Computed values

anti-CdI2-type Ti2O, Mn atom occupying a Ti lattice site (Mn(Ti)), 1 in 18 by DFT-PBEsol => density of states within about 0.4 eV of the Fermi level 0.500 states/eV per atom, spin polarisation near the Fermi level 12.68 %, net spin moment of the cell 2.778 μB, largest spin moment on one atom 2.892 μB
Mg4N2HF (Imma, No. 74) by DFT-HSE06 => median energy of the optical transitions 8.243 eV